According to DFT-r2SCAN, IrAgCa2O6 [P1] has a K0 of 98 GPa. According to DFT-r2SCAN, Mo2VNbB4 [Amm2] has a K0 of 300 GPa. According to DFT-r2SCAN, NbTiYO6 [P2_1/c] has a K0 of 165 GPa. At the r²SCAN+U level, FeYO4 [I4_1/amd] shows a K0 of 127 GPa. According to r²SCAN+U, Mn2HPO3F2 [Pnma] has a K0 of 64 GPa. According to DFT-r2SCAN, Sc2Te [Pnma] has a K0 of 73 GPa. At the DFT-r2SCAN level, Sc5SbS4 [Immm] shows a K0 of 95 GPa. According to DFT-r2SCAN, MgPdPt4Sb [P4/mmm] has a K0 of 180 GPa. At the DFT-r2SCAN level, CoLa3Si3 [C2/m] shows a K0 of 63 GPa. At the r²SCAN+U level, orthorhombic CrPrO3 shows a K0 of 189 GPa. According to DFT-r2SCAN, Y5Ge2Sb [I4/mcm] has a K0 of 65 GPa. According to DFT-r2SCAN, Cr3Se2S2 [C2/m] has a K0 of 79 GPa. At the DFT-r2SCAN level, CaLa4Mg [P4/mmm] shows a K0 of 23 GPa. At the DFT-r2SCAN level, InAu2AgSr [I-4m2] shows a K0 of 70 GPa. According to DFT-r2SCAN, Hf3CuZn2 [P4/mmm] has a K0 of 127 GPa. At the DFT-r2SCAN level, Y5Co2Si [I4/mcm] shows a K0 of 63 GPa. According to DFT-r2SCAN, Al2PtSrGe [I4mm] has a K0 of 87 GPa. At the DFT-r2SCAN level, Sn4InSr [Immm] shows a K0 of 39 GPa. According to r²SCAN+rVV10, BiSrSb2 [P4/mmm] has a K0 of 51 GPa. At the r²SCAN+rVV10 level, C24H16Cl2CuN2O4 [P-1] shows a K0 of 18 GPa. According to DFT-r2SCAN, Co9Mg2Ca [R-3m] has a K0 of 120 GPa. At the DFT-r2SCAN level, Ga2PdCo [P4/mmm] shows a K0 of 168 GPa. According to DFT-r2SCAN, perovskite-type Rh3ScB has a K0 of 214 GPa. At the r²SCAN+U level, CoCrGeO6 [P42nm] shows a K0 of 253 GPa. According to DFT-r2SCAN, MgZn3C4O12 [R-3] has a K0 of 131 GPa. At the DFT-r2SCAN level, Al2Zr9Sc [P4/mmm] shows a K0 of 94 GPa. At the DFT-r2SCAN level, CaLaIr4 [F-43m] shows a K0 of 184 GPa. According to DFT-r2SCAN, Al2IrRh [P4/mmm] has a K0 of 234 GPa. At the DFT-r2SCAN level, IrFeY2Si2 [P-4m2] shows a K0 of 107 GPa. According to DFT-r2SCAN, InTiPt2 [Pmmn] has a K0 of 186 GPa. At the DFT-r2SCAN level, CuPdCa2Sb2 [P-6m2] shows a K0 of 59 GPa. At the DFT-r2SCAN level, BiLaSr2O6 [R-3] shows a K0 of 110 GPa.